DFT results

compound & symmetry & functional & lightness in the CIE L*a*b* color space & redness (a*) & b* & chroma C* \\
\hline
Ca2NiIn2 & C2/m & DFT (r2SCAN) & 82 & 0.00 & 4 & 4 \\
TiNiZn$_{2}$ & I4/mmm & DFT (r2SCAN) & 76 & 1 & 3 & 3 \\